ScGa4Al3N8 in Pm (-2% uniaxial strain along [100]) was studied in mBJ, where its hole mass (harmonic mean over directions) equals 0.847 m_e.
CSi2O6 in C2 was studied in LDA, where its hole mass (harmonic mean over directions) equals 2.736 m_e.
TiWO₅ in Cc, #9 (biaxial ε∥ = +1.6%, (100) plane) was studied in PBE+U, where its hole mass (harmonic mean over directions) equals 3.184 m_e.
alpha-LiH₂N (biaxial ε∥ = -4.5%, (110) plane) was studied in optB88-vdW (remark: doubtful), where its hole mass (harmonic mean over directions) equals 4.506 m_e.
Within r2SCAN, AlGaSbAs in Cm, #8 (remark: doubtful: the gap is so narrow that the bands may be inverted) is found to have a hole mass (harmonic mean over directions) of 0.138 m_e.
Within PBE, Al₂TaSbO₈ in P2, #3 (remark: doubtful) is found to have a hole mass (harmonic mean over directions) of 1.555 m_e.
Within PBE+D3(BJ), Li₃AgAuCl₅ in Imm2, #44 is found to have a hole mass (harmonic mean over directions) of 2.136 m_e.
Li₂NbBiO₆ in R3, #146 was studied in mBJ, where its hole mass (harmonic mean over directions) equals 3.050 m_e.
Within PW91, GeHf₂O₆ in C222, #21 (remark: doubtful) is found to have a hole mass (harmonic mean over directions) of 2.829 m_e.
rock-salt RbBr (biaxial ε∥ = -1%, (001) plane) was studied in r2SCAN, where its hole mass (harmonic mean over directions) equals 1.374 m_e.
Within optB88-vdW, PbGe4Se3Te2 in R3m (-1.2% biaxial strain in the (0001) plane) is found to have a hole mass (harmonic mean over directions) of 0.320 m_e, an energy relative to the unstrained cell of 1.913 meV/atom and a mean in-plane stress, positive in tension of -0.910 GPa.
ScBN₂ in R3m, #160 was studied in PBEsol, where its hole mass (harmonic mean over directions) equals 2.605 m_e.